{"formula": "VWO4", "sg": "#65", "case": "-1% biaxial strain parallel to (001)", "xc": "LDA", "maximum distance from V to its first-shell neighbors [Å]": 1.913, "εzz (z normal to the (001) plane) [%]": 0.877}
{"formula": "VWZr2O8", "sg": "#65", "case": "-1% biaxial strain parallel to (001)", "xc": "r2SCAN", "maximum distance from V to its first-shell neighbors [Å]": 2.153, "εzz (z normal to the (001) plane) [%]": 0.721}
{"formula": "Nb2TiVO8", "sg": "Cm", "case": "-0.8% biaxial strain in the (001) plane", "xc": "PBEsol", "maximum distance from V to its first-shell neighbors [Å]": 2.199, "εzz (z normal to the (001) plane) [%]": 0.587}
{"formula": "VTaZrSc", "sg": "#25", "case": "+1.5% biaxial strain parallel to (001)", "xc": "PBEsol", "maximum distance from V to its first-shell neighbors [Å]": 3.410, "εzz (z normal to the (001) plane) [%]": -1.482}